DFT results

amorphous SiO2 with 4.1 OH per nm², reaction O-[C3H9Si]* + HfCp2Cl2 → O-Hf(C5H5)2Cl* + [C3H9Si]Cl (HfCp2Cl2 = dichlorobis(cyclopentadienyl)hafnium) at a full inhibitor layer of (dimethylamino)trimethylsilane (bound by SiMe3(NMe2) + H* → SiC3H9* + C2H7N; 2.8 per nm²), 1.45 nm² cell, gas at 10 Pa by transition-state theory on rev-vdW-DF2//r2SCAN+rVV10 (remark: not checked against measurements; a higher saddle may lie on the way; one patch of a glass that a learned potential made; the slab has a lower form; with estimated vibrations) => activation energy for reaction out of the adsorbed state from the Arrhenius equation at 250 °C 2.76 eV, lg(k/s⁻¹) for the reaction starting from the adsorbed state, 250 °C -16.0, log10 of the reverse rate constant in s⁻¹ at 250 °C -4.0, log10 of the fraction of impinging molecules that react at 250 °C -29.4